DFT results

NaCl-type BaS by PBEsol0 -> calculated energy gap 3.69 eV [lab value: band gap 3.81 eV (NaCl structure, 2 K, indirect, X-Gamma)]
AlCTi2 MAX phase (#194), at the lattice parameters of Ti2GaC by DFT-PBEsol -> phonon-limited in-plane resistivity ρab at 300 K 7.938 μΩ cm, phonon-limited resistivity along the c axis at 300 K 29.13 μΩ cm, electron-phonon coupling constant λ 0.150, electronic MFP λe (T = 300 K) 16.32 nm [lab value: unstrained AlCTi2 (P63/mmc): resistivity 22.7 μΩ cm (ceramic), resistivity 22.6 μΩ cm (298 K, electrical conductivity)]
hcp Zn (#194), at a pressure of 8 GPa by DFT (LDA) (remark: doubtful) -> ⟨vF⟩ 14.30 10⁵ m/s
antifluorite Mg2Sn (#225) by SCAN (remark: doubtful) -> N(E) within ~0.2 eV of EF 0.050 states/eV per atom